At the DFT (r2SCAN) level, Tl₂CaSiSe₄ in I4̄2m shows a theoretical direct band gap of 1.280 eV.
According to rev-vdW-DF2, MoZrSeTe₃ in P3m1 (remark: doubtful: it includes the strain energy of another functional's geometry) has an enthalpy of formation of -0.58 eV atom⁻¹.
At the DFT-PBEsol level, SrO₂ in Cmcm (uniaxial strain ∥ [001]: +2.25%) shows a static dielectric constant κ of 7.6.
According to DFT (LDA), GaKS₃ in Cmc2₁ has a theoretical Eg of 0.67 eV.
According to DFT (r2SCAN), Ag₄Sr₃BaSb₄ in C2/m has a ρ_calc of 6.201 g cm⁻³, an average nearest-neighbor distance of 3.016 Å, an a-axis length of 19.54 Å, a cell length b of 4.803 Å, a length of lattice vector c of 8.318 Å and an angle between the a and c axes of the conventional cell of 115.2 °.
At the r2SCAN+SOC level, BaHBrCl in Pm shows a theoretical direct band gap of 5.604 eV.
According to hybrid DFT (HSE06), Al₂GaAs₃ in I4̄m2 (ε_biax = +1.2% in the (110) plane) has a theoretical direct band gap of 2.052 eV.
According to hybrid DFT (HSE06), In3Al3Sb2As4 in P3m1 (at 2 GPa) has a theoretical direct band gap of 1.009 eV.
According to DFT (r2SCAN), TaRu5 in Cmmm has a DOS near EF (about ±0.2 eV) of 0.945 states/eV per atom.
At the DFT (r2SCAN) level, ZrSi2C3 in Imm2 shows an enthalpy of formation of -0.18 eV atom⁻¹.
At the vdW-DF-cx level, TaV2MoO6 in R3 (remark: doubtful: it relaxed to a cell whose proportions differ from the given one's by over 8%) shows an enthalpy of formation of -2.41 eV atom⁻¹.
At the r2SCAN+rVV10 level, CdPbTe₂ in P3m1 shows a softest optical mode frequency at q = 0 (negative if unstable) of 11.53 cm^-1.